Ni$_5$Al (space group Cmmm, No. 65), -3% [001] uniaxial strain by EAM (force field) => energy relative to the unstrained structure 1.686 meV/atom, σ (uniaxial, tension positive) -1.134 GPa
CaMnSi2O6 (space group R-3), -3% uniaxial strain along [11-20], other dimensions held by rigid-ion Morse (force field) => energy relative to the unstrained structure 7.686 meV/atom, σ (uniaxial, tension positive) -6.820 GPa